Simulation summary

1. HfBr4 adsorbed on α-cristobalite SiO2(101) with 4.9 × 10¹⁴ single silanols per cm², intact molecule, surface coverage 0.61 nm^-2: rev-vdW-DF2//r2SCAN+rVV10 (remark: the same calculation in r2SCAN+rVV10 missed its lab check) adsorption energy (negative if bound) -0.84 eV
2. amorphous InGaZnO4 quenched at 270 K/ps, Zn atom (bonded to 4 O at 1.93 to 2.16 Å), undefected host, quenched structure no. 1: r2SCAN with semicore states (remark: such values missed their lab check; a learned potential made the glass; the sign means little, as η is near 1) quadrupole coupling C_Q of ⁶⁷Zn 33.0 MHz
3. polar orthorhombic (Pca21) HfO2, (101) film at -1% biaxial strain, uniform polarization reversal through the tetragonal structure: HSE06 on r2SCAN+rVV10 geometries theoretical band gap (at the transition state) 6.47 eV
4. single nickel solute atom on a substitutional site 3.0 Å below the (10-10) surface of ruthenium: r2SCAN+rVV10 on rescaled rev-vdW-DF2 geometries (remark: the same calculation in rev-vdW-DF2 missed its lab check on pure metals) substitution energy (Ni taken from ferromagnetic solid Ni, Ru returned to solid Ru) 0.53 eV, segregation energy (from the like site 4.6 Å deep, negative if this site is favored) 0.13 eV
5. free-standing single layer of 1T-ZrS2 with one adsorbed chlorine atom: r2SCAN+rVV10 + spin-orbit coupling (remark: one charge is never the lowest in HSE06 (negative U); such values missed their lab check) transition level above valence band (+1/0) 0.90 eV, transition level below conduction band (+1/0) 0.60 eV, transition level relative to the vacuum level (+1/0) -5.86 eV, transition level above valence band (0/-1) 0.21 eV, transition level below conduction band (0/-1) 1.28 eV, transition level relative to the vacuum level (0/-1) -6.54 eV